(100)-oriented Li3La2V4O12 surface (Cmmm, orthorhombic); DFT-r2SCAN; surface energy per unit area: 1.02 J m-2
TcAs4 (P-1), (100) surface; DFT-r2SCAN; surface energy per unit area: 0.88 J m-2